Calculated properties

When MgB12 [Fm-3m] is calculated with r²SCAN+rVV10, the theoretical minimum vertical gap between the valence and conduction bands is 1.50 eV.